PBE gives ScRhAs in P-62m, No. 189 a ΔHf of -1.11 eV per atom.

r2SCAN gives Sc2Ni2Cl in R-3m a V/N of 18.2 A^3/atom.